Cs₇O₂I₃ [Cmmm, #65] by r²SCAN+rVV10 -> conduction-band density of states effective mass 0.48 m₀, valence-band DOS effective mass 3.99 m₀, minimum interband spacing to the next-higher band over near-edge electron states 0.07 eV, electron effective mass in the lightest direction 0.34 m₀, electron effective mass in the heaviest direction 1.13 m₀, energy of the lowest opposite-spin conduction state above the conduction band minimum 0.00 eV
MoYN₃ [C2/c, #15] by r²SCAN -> conduction-band density of states effective mass 2.80 m₀, valence-band DOS effective mass 1.41 m₀, minimum interband spacing to the next-higher band over near-edge electron states 0.00 eV, electron effective mass in the lightest direction 1.06 m₀, electron effective mass in the heaviest direction 3.56 m₀, energy of the lowest opposite-spin conduction state above the conduction band minimum 0.00 eV
CdIn4P4S [R3m] by r²SCAN+rVV10, without spin-orbit coupling, at 300 K -> conduction-band density of states effective mass 0.09 m₀, valence-band DOS effective mass 1.49 m₀
AlYCO [R-3m, #166] by a calculation of effective masses (r²SCAN on HSE06's structure, without spin-orbit coupling) -> conduction-band density of states effective mass 1.53 m₀, valence-band DOS effective mass 1.81 m₀, average hole effective mass 0.62 m₀, minimum interband spacing to the next-higher band over near-edge electron states 1.69 eV, electron effective mass in the lightest direction 0.29 m₀, electron effective mass in the heaviest direction 3.48 m₀
Ca₂P₂Se₆ [P2₁/c, #14] by r²SCAN -> conduction-band density of states effective mass 2.43 m₀, valence-band DOS effective mass 4.15 m₀, minimum interband spacing to the next-higher band over near-edge electron states 0.00 eV, electron effective mass in the lightest direction 0.77 m₀, electron effective mass in the heaviest direction 4.93 m₀, energy of the lowest opposite-spin conduction state above the conduction band minimum 0.00 eV
SnMgK₂Te₄ [I-42m, #121] by a calculation of effective masses (r²SCAN on HSE06's structure, without spin-orbit coupling) -> conduction-band density of states effective mass 0.43 m₀, valence-band DOS effective mass 2.22 m₀, average hole effective mass 0.76 m₀, minimum interband spacing to the next-higher band over near-edge electron states 2.15 eV, electron effective mass in the lightest direction 0.43 m₀, electron effective mass in the heaviest direction 0.49 m₀
CdHg₂MgSe₄ [I-42m, #121] by a calculation of effective masses (r²SCAN on HSE06's structure, without spin-orbit coupling) -> conduction-band density of states effective mass 0.08 m₀, valence-band DOS effective mass 1.59 m₀, average hole effective mass 0.79 m₀, minimum interband spacing to the next-higher band over near-edge electron states 2.89 eV, electron effective mass in the lightest direction 0.08 m₀, electron effective mass in the heaviest direction 0.09 m₀
BaSe3 [P-421m] by a calculation of effective masses (r²SCAN on HSE06's structure, without spin-orbit coupling) -> conduction-band density of states effective mass 0.85 m₀, valence-band DOS effective mass 3.36 m₀, average hole effective mass 2.09 m₀, minimum interband spacing to the next-higher band over near-edge electron states 0.04 eV, electron effective mass in the lightest direction 0.49 m₀, electron effective mass in the heaviest direction 0.85 m₀